Computed values

r2SCAN+rVV10 predicts that Tl2GeO3 (Cmc2_1, orthorhombic) has a one-dimensional rms displacement of Tl atoms at 0 K of 0.041 angstrom, a one-dimensional rms displacement of Ge atoms at 0 K of 0.039 angstrom and a one-dimensional rms displacement of O atoms at 0 K of 0.066 angstrom.
r2SCAN+U predicts that Mg14ZnFeO16 (Pmmm) has a one-dimensional rms displacement of Mg atoms at 0 K of 0.047 angstrom, a one-dimensional rms displacement of Zn atoms at 0 K of 0.039 angstrom, a one-dimensional rms displacement of Fe atoms at 0 K of 0.039 angstrom and a one-dimensional rms displacement of O atoms at 0 K of 0.051 angstrom.
r²SCAN predicts that Co5B16 (Pmma) has a one-dimensional rms displacement of Co atoms at 0 K of 0.036 angstrom and a one-dimensional rms displacement of B atoms at 0 K of 0.053 angstrom.
r2SCAN+rVV10 gives RbNdTe4 (P4/nbm, tetragonal) a one-dimensional rms displacement of Rb atoms at 0 K of 0.056 angstrom, a one-dimensional rms displacement of Nd atoms at 0 K of 0.038 angstrom and a one-dimensional rms displacement of Te atoms at 0 K of 0.042 angstrom.
r²SCAN predicts that Ag4MnSb2S6 (P21/c) has a one-dimensional rms displacement of Ag atoms at 0 K of 0.056 angstrom, a one-dimensional rms displacement of Mn atoms at 0 K of 0.054 angstrom, a one-dimensional rms displacement of Sb atoms at 0 K of 0.041 angstrom and a one-dimensional rms displacement of S atoms at 0 K of 0.055 angstrom.
r2SCAN+U predicts that BaCaCrF7 (P2/c, monoclinic) has a one-dimensional rms displacement of Ba atoms at 0 K of 0.039 angstrom, a one-dimensional rms displacement of Ca atoms at 0 K of 0.047 angstrom, a one-dimensional rms displacement of Cr atoms at 0 K of 0.040 angstrom and a one-dimensional rms displacement of F atoms at 0 K of 0.065 angstrom.
r2SCAN+U gives FeVAsO6 (P4_2nm, tetragonal) a one-dimensional rms displacement of Fe atoms at 0 K of 0.038 angstrom, a one-dimensional rms displacement of V atoms at 0 K of 0.037 angstrom, a one-dimensional rms displacement of As atoms at 0 K of 0.032 angstrom and a one-dimensional rms displacement of O atoms at 0 K of 0.051 angstrom.
r2SCAN+rVV10 gives SrCaZnSbAs (Cmc2_1, orthorhombic) a one-dimensional rms displacement of Sr atoms at 0 K of 0.046 angstrom, a one-dimensional rms displacement of Ca atoms at 0 K of 0.052 angstrom, a one-dimensional rms displacement of Zn atoms at 0 K of 0.049 angstrom, a one-dimensional rms displacement of Sb atoms at 0 K of 0.038 angstrom and a one-dimensional rms displacement of As atoms at 0 K of 0.044 angstrom.
r2SCAN+rVV10 predicts that CaSn2Te3 (Immm) has a one-dimensional rms displacement of Ca atoms at 0 K of 0.056 angstrom, a one-dimensional rms displacement of Sn atoms at 0 K of 0.048 angstrom and a one-dimensional rms displacement of Te atoms at 0 K of 0.042 angstrom.
r²SCAN gives FeCoAl12 (Amm2) a one-dimensional rms displacement of Fe atoms at 0 K of 0.039 angstrom, a one-dimensional rms displacement of Co atoms at 0 K of 0.040 angstrom and a one-dimensional rms displacement of Al atoms at 0 K of 0.055 angstrom.
r2SCAN+U predicts that TaV2O6 (Amm2, orthorhombic) has a one-dimensional rms displacement of Ta atoms at 0 K of 0.028 angstrom, a one-dimensional rms displacement of V atoms at 0 K of 0.037 angstrom and a one-dimensional rms displacement of O atoms at 0 K of 0.053 angstrom.
r2SCAN+U predicts that CaW2O6 (C2/m, monoclinic) has a one-dimensional rms displacement of Ca atoms at 0 K of 0.050 angstrom, a one-dimensional rms displacement of W atoms at 0 K of 0.029 angstrom and a one-dimensional rms displacement of O atoms at 0 K of 0.056 angstrom.
r²SCAN gives PbFCl-type gadolinium oxychloride a one-dimensional rms displacement of Gd atoms at 0 K of 0.032 angstrom, a one-dimensional rms displacement of O atoms at 0 K of 0.053 angstrom and a one-dimensional rms displacement of Cl atoms at 0 K of 0.057 angstrom.
r2SCAN+U gives MnSc2O4 (Fd-3m, cubic) a one-dimensional rms displacement of Mn atoms at 0 K of 0.043 angstrom, a one-dimensional rms displacement of Sc atoms at 0 K of 0.041 angstrom and a one-dimensional rms displacement of O atoms at 0 K of 0.053 angstrom.
r²SCAN gives SrSe2O5 (P-1) a one-dimensional rms displacement of Sr atoms at 0 K of 0.042 angstrom, a one-dimensional rms displacement of Se atoms at 0 K of 0.042 angstrom and a one-dimensional rms displacement of O atoms at 0 K of 0.066 angstrom.
r²SCAN gives ζ-Ti4N3 a one-dimensional rms displacement of Ti atoms at 0 K of 0.038 angstrom and a one-dimensional rms displacement of N atoms at 0 K of 0.049 angstrom.